Simulation summary

[LAK on r²SCAN geometries] cubic BN (F-43m) with Ge at 1.56% of the N positions and a dopant density of 1.3 × 10²¹ /cm³, neutral dopant in a 3m configuration, repeated periodically, cell clamped at the dopant-free r2SCAN lattice, SO coupling ignored (remark: not checked against measurements; another form is close in energy, and other methods may prefer it): CBM weight on Ge = 2.0 %, CBM exchange splitting ΔEex (minority − majority) = 0.023 eV